Computed values

Compound  Symmetry  System  Functional  Remark  γ<sub>surf</sub> [J m⁻²]
MgAu8  C2/m  (001) surface  DFT (r2SCAN)  -  0.80
marcasite-type OsP2  Pnnm  (001) surface  DFT (r2SCAN)  -  2.06
ThAuSi  P-6m2, hexagonal  (20-21)-oriented surface  DFT (r2SCAN)  -  1.51
YFeRhSi<sub>2</sub>  I-4m2, tetragonal  (001)-oriented surface, non-spin-polarized  r2SCAN+rVV10  -  2.00
Y<sub>2</sub>Ge<sub>3</sub>Cl<sub>12</sub>  P-3, trigonal  (01-11)-oriented surface  r2SCAN+D4  perhaps lowered by a distortion  0.19
La<sub>2</sub>Ir<sub>3</sub>Ge  R-3m, rhombohedral  (0001)-oriented surface  DFT (r2SCAN)  -  1.16
Cu3Au-type LiAu<sub>3</sub>  -  (111)-oriented surface  DFT (PBE)  -  0.74
Ba2Be3O5  P321  (0001) surface  r2SCAN+rVV10  -  0.50